DFT results

Within r²SCAN+D3(BJ)+SOC, Sb_As (site 1 of 2) in B5N3As2 (Cm) (substitution level 1/6) (remark: doubtful: it includes the strain energy of another functional's geometry) is found to have a substitution energy E_sub of 3.3 eV.